| compound | space group | case | method | remark | result | experiment |
|---|---|---|---|---|---|---|
| WTiN | C2/m | - | SevenNet-0 (machine-learned potential) | without LO-TO splitting | highest Γ-point phonon frequency 571 cm-1 | - |
| magnesium cyanamide | Pnma | at 6 GPa | GGA-PBEsol | - | frequency of the lowest Γ-point optical mode (negative values denote imaginary frequencies) 112.2 cm-1; average κ$_L$ at room temperature 20.49 W/mK; directionally averaged lattice thermal conductivity at room temperature without isotope scattering 21.18 W/mK | - |
| CoPt$_2$Pd$_2$ | I4mm | - | rev-vdW-DF2 | - | computed band gap E$_g$ 0.00 eV | - |
| rock-salt magnesium selenide | Fm$\bar{3}$m | - | HSE | - | computed band gap E$_g$ 2.65 eV | MgSe (zinc blende, F-43m): band gap 4.05 eV (300 K) |